Simulation summary

* Fr3Na2F5 (space group I4/mmm, No. 139): r2SCAN meta-GGA hole mass (in the ab plane) 1.3 m_e
* TlYGeBr6 (space group P312, No. 149): r²SCAN+rVV10 hole mass (in the ab plane) 1.4 m_e, hole mass (along c) 2.1 m_e